BaBiNbO6 (P-31c), electrons
functional: HSE06 + spin-orbit coupling
peak relaxation-time-normalized power factor at 300 K: 9.2 ×10¹⁰ W/(m K² s)
peak relaxation-time-normalized power factor at 600 K: 18 ×10¹⁰ W/(m K² s)
peak relaxation-time-normalized power factor at 900 K: 26 ×10¹⁰ W/(m K² s)

Cs2Te2 (Pbam), holes
functional: r2SCAN + spin-orbit coupling
remark: The undoped crystal's own electrons and holes change the coefficient by 10 μV/K or more up to 10¹⁸ per cm³ at 900 K, and the second set's often at heavier doping and lower temperature too. Those values hang on the gap, and on giving electrons and holes the same relaxation time. r2SCAN usually makes a gap too narrow. HSE06 gives these bands a gap of 1.74 eV
maximum PF/τ at 300 K with a Seebeck coefficient of at least 100 μV/K in magnitude: 5.4 ×10¹⁰ W/(m K² s)

rock-salt praseodymium monobismuthide, CB electrons
functional: HSE06
peak relaxation-time-normalized power factor at 300 K: 1.1 ×10¹⁰ W/(m K² s)
peak relaxation-time-normalized power factor at 600 K: 4.3 ×10¹⁰ W/(m K² s)
peak relaxation-time-normalized power factor at 900 K: 9.3 ×10¹⁰ W/(m K² s)

hexagonal diamond elemental silicon (P6$_3$/mmc, No. 194), valence-band holes
functional: r2SCAN + spin-orbit coupling
remark: The undoped crystal's own electrons and holes change the coefficient by 10 μV/K or more up to 10¹⁸ per cm³ at 600 K and up to 10¹⁹ at 900 K, and the second set's often at heavier doping and lower temperature too. Those values, of which some even have their sign reversed, hang on the gap, and on giving electrons and holes the same relaxation time. r2SCAN usually makes a gap too narrow. HSE06 gives these bands a gap of 0.95 eV
maximum PF/τ at 900 K with a Seebeck coefficient of at least 100 μV/K in magnitude: 29 ×10¹⁰ W/(m K² s)

tantalum monoarsenide (I4$_1$md, No. 109), valence-band holes
functional: HSE06 + spin-orbit coupling
peak relaxation-time-normalized power factor at 300 K: 12 ×10¹⁰ W/(m K² s)
peak relaxation-time-normalized power factor at 600 K: 16 ×10¹⁰ W/(m K² s)
peak relaxation-time-normalized power factor at 900 K: 29 ×10¹⁰ W/(m K² s)

In$_3$VO$_7$ (Cmcm, No. 63), valence-band holes
functional: r2SCAN + spin-orbit coupling
peak relaxation-time-normalized power factor at 300 K: 21 ×10¹⁰ W/(m K² s)
peak relaxation-time-normalized power factor at 600 K: 32 ×10¹⁰ W/(m K² s)
peak relaxation-time-normalized power factor at 900 K: 34 ×10¹⁰ W/(m K² s)

Zr2Ni2AlBi (I-42d, No. 122), n-type conduction
functional: r2SCAN + spin-orbit coupling
remark: The undoped crystal's own electrons and holes change the coefficient by 10 μV/K or more up to 10¹⁸ per cm³ at 600 K and up to 10¹⁹ at 900 K, and the second set's often at heavier doping and lower temperature too. Those values hang on the gap, and on giving electrons and holes the same relaxation time. HSE06 gives these bands a gap of 0.68 eV
peak relaxation-time-normalized power factor at 300 K: 14 ×10¹⁰ W/(m K² s)
peak relaxation-time-normalized power factor at 600 K: 34 ×10¹⁰ W/(m K² s)
peak relaxation-time-normalized power factor at 900 K: 59 ×10¹⁰ W/(m K² s)

InAlN$_2$ (I-42d, No. 122), CB electrons
functional: r2SCAN + spin-orbit coupling
peak relaxation-time-normalized power factor at 300 K: 1.8 ×10¹⁰ W/(m K² s)
peak relaxation-time-normalized power factor at 600 K: 5.0 ×10¹⁰ W/(m K² s)
peak relaxation-time-normalized power factor at 900 K: 9.0 ×10¹⁰ W/(m K² s)